Computed values

1. W<sub>6</sub>Fe<sub>7</sub> mu phase: r2SCAN solar absorptance α<sub>s</sub> (flat surface) 36 %, light transmittance τ<sub>v</sub> of a layer of thickness 10 nm under daylight illumination 14.8 %, plasmonic FOM (−Re ε/Im ε) at 555 nm 0.07, reflectance at 555 nm 60 %, reflectance difference between polarizations at 555 nm 1 points